- Au2Ag in I4/mmm, neutral O interstitial, 27-atom cell: r2SCAN largest displacement magnitude among host-lattice atoms 0.210 Å
- La2O in P4/mmm, neutral H_{i}, 24-atom supercell: r2SCAN largest displacement magnitude among host-lattice atoms 0.077 Å
- FeCo2Al4 in I4/mmm, neutral Xe interstitial, 28-atom cell: PBEsol largest displacement magnitude among host-lattice atoms 0.475 Å
- B2F2O3Pb in P31m, neutral Cu_{i}, 24-atom supercell: r2SCAN+rVV10 largest displacement magnitude among host-lattice atoms 0.685 Å